* NbMn2S6 [C2/m], sheet, 2 layers: HSE06+D3(BJ) (remark: doubtful: the cells may be in different spin or electronic states, so their differences needn't come from the stated change) net moment 0.71 μB per atom
* AgFeO2, (001) film, about 10 Å thick (on the ordered crystal's own axes): HISS (remark: doubtful: the run may have ended in a false, metastable or unconverged electronic or spin state) net moment 0.50 μB per atom
* Y2MnGa3 [P63/mmc], (10-10) surface, 4.8 Å film: hybrid DFT (HSE06) net moment 0.58 μB per atom
* Sr2FeMoO6 [I4/m]: DFT (LDA) net moment 0.40 μB per atom [measured: saturation moment per atom = 0.36 μB (tetragonal double perovskite, reduced by Fe/Mo antisite defects)]
* molybdenum dioxide, (111) slab, about 8 Å thick, with Se for the outermost O: MGGAC net moment 0.21 μB per atom
* (100) Mn1 Ta1 Ti1 surface [I4mm, No. 107], 10.6 Å film: BEEF-vdW net moment 0.31 μB per atom
* Hf1 S2 Se2 V1 [Pm, No. 6], ultrathin sheet, 1 layer: vdW-DF2 net moment 0.18 μB per atom
* (100) Co1 Ni4 Pt4 surface [I4/mmm, No. 139], 15.8 Å film: r²SCAN+rVV10 net moment 0.80 μB per atom
* (11-20) Co2 Ir1 surface [P-6m2, No. 187], 6.5 Å film: hybrid DFT (HSE06) (remark: not the ground state; doubtful: the run may have ended in a false, metastable or unconverged electronic or spin state) net moment 1.62 μB per atom
* DyS [Fm-3m], (110) surface, 3.9 Å film: BEEF-vdW (remark: not the ground state) net moment 2.17 μB per atom
* LiRaFeF6 [P312], (11-20) surface, 8.0 Å film: DFT-PBEsol net moment 0.56 μB per atom
* Br2 Cl2 Mo1 [C2/m, No. 12]: hybrid DFT (HSE06) net moment 0.20 μB per atom